First-principles data

Formula & Symmetry & Case & Theory & Remark & Result \\
\hline
rhombohedral Pb$_{2}$SeTe & R3m, rhombohedral & - & HSE06 hybrid DFT & - & volume 33 Å³/atom \\
Ti$_{2}$CF$_{2}$ & - & neutral carbon-site vacancy (VC) in a sheet, periodic cell with 45 atoms & HSE06 hybrid DFT & - & density of states within about 0.4 eV of the Fermi level 0.313 states/eV per atom \\
CuSnBiTe3 & P21/m & - & PET-OMAD-S (machine-learned potential) & - & shear modulus (Hill average) 14.92 GPa; Young's modulus (Hill average) 38.85 GPa; Poisson's ratio (Hill average) 0.301; longitudinal speed of sound in a polycrystal 2.682 km/s; transverse speed of sound in a polycrystal 1.430 km/s; elastic Debye temperature 154.2 K \\
cubic Mn$_{23}$C$_{6}$ & Fm$\bar{3}$m, cubic & substitutional aluminum impurity at the manganese site (AlMn) (3-fold site), on 1 of 23 sublattice sites & DFT (PBEsol) & doubtful & density of states within about 0.4 eV of the Fermi level 1.056 states/eV per atom; spin polarisation near the Fermi level 5.30 %; net spin moment of the cell 9.163 μB; largest spin moment on one atom 1.891 μB \\